Calculated properties

DFT-PBE gives a neutral As vacancy (6-fold site) in a sheet of As2Se3 (30-atom cell, Se-rich) a ΔE$_{f}$ of 2.23 eV. MACE-MPA-0+D3(BJ) (machine-learned potential) predicts that a neutral Mg-on-Zn antisite (site 1 of 4) in ordered Mg$_{0.375}$Zn$_{0.625}$O [#8] (32 atoms per supercell, pure elements as reference) has a ΔE$_{f}$ of -2.55 eV. PET-OMAD-S (machine-learned potential) predicts that a neutral missing Te atom in wurtzite cadmium telluride (Te-rich case, periodic cell with 36 atoms) (remark: doubtful) has a ΔE$_{f}$ of 2.50 eV. PET-OMAD-S (machine-learned potential) gives a neutral Al interstitial in Ga3Al3N5P [P3m1] (36-atom cell, from the pure elements) a ΔE$_{f}$ of 3.29 eV.